DFT results

crystal; symmetry; method; shear modulus [GPa]; Young's modulus [GPa]
BiAsO3; No. 14; r2SCAN+D4; 17; 44
Y2Si3O3N4; No. 4; r²SCAN; 98; 246
GaAlSiS4; No. 82; r²SCAN; 7; 18
MnFeSi2As2; C2/m; r²SCAN; 59; 143
Na4AgAsSe; No. 74; r²SCAN; 16; 40
CuMg3AlS5; R3m; r²SCAN; 41; 104
Pd5PbBi intermetallic; No. 8; LDA; 31; 87
lutetium carbide (Lu3C); No. 164; r2SCAN+D4; 38; 96